Computed values

When an In atom (bonded to 5 O; 2.79 Å from the defect) at interstitial H (charge +1; as a hydroxyl; nearest metals Ga at 2.3 Å, In at 2.7 Å, In at 2.8 Å, Ga at 2.8 Å and In at 3.0 Å) in InGaZnO4 (amorphous) is calculated with r2SCAN (remark: such values missed their lab check, which had only other elements; a learned potential made the glass), the quadrupole coupling constant C_Q of ¹¹⁵In is -136 MHz and the asymmetry ηQ of the quadrupole coupling tensor is 0.35.